* SrN (C2/m, no. 12): DFT (r2SCAN) enthalpy of formation -0.7 eV atom⁻¹
* AlB2N3 (Imm2, no. 44): BEEF-vdW atomic volume 7 Å^3/atom
* Hf2S (P63/mmc, no. 194): rSCAN (remark: doubtful) D(E) averaged from about 0.2 eV below to about 0.2 eV above EF 0.424 states/eV per atom
* CuF3 (R-3c, no. 167): vdW-DF2 atomic volume 12 Å^3/atom
* In3NAsSb (P3m1), -0.5% uniaxial strain along [1-100]: MACE-MPA-0 (machine-learned potential) strain energy Es 0.079 meV/atom, stress along the uniaxial loading direction (positive for tension) -0.196 GPa
* NaLiHg2I6 (Cm, no. 8): r2SCAN+SOC effective mass of electrons 0.33 m_e
* Be2SnGeAs4 (I-4, no. 82): DFT (PBEsol) elastic tensor component C13 47.02 GPa, elastic tensor component C33 117.5 GPa, elastic tensor component C44 57.63 GPa, VRH Poisson's ratio 0.227, polycrystalline longitudinal sound velocity 5.122 km s⁻¹, speed of sound (shear waves, polycrystal) 3.043 km s⁻¹
* Ba2N2F (C2/c, no. 15): r2SCAN+D3(BJ)+SOC D(E) averaged from about 0.2 eV below to about 0.2 eV above EF 0.363 states/eV per atom
* LaMn2Ga2 (I4/mmm, no. 139): DFT (PBEsol) (remark: not the ground state) atomic volume 18 Å^3/atom
* wulfenite (PbMoO4): HSE06+BSE exciton binding energy (lowest direct state) 0.431 eV, energy of the lowest optically active exciton 3.453 eV, refractive index n at 589 nm with electron-hole interaction 2.515 [measured: refractive index 2.39 (at 633 nm)]
* LiClF2 (R-3m, no. 166): DFT (r2SCAN) (remark: doubtful: two programs disagree under PBEsol) static relative permittivity 22
* HfSiCSn (P3m1, no. 156): DFT (PBEsol) atomic volume 18 Å^3/atom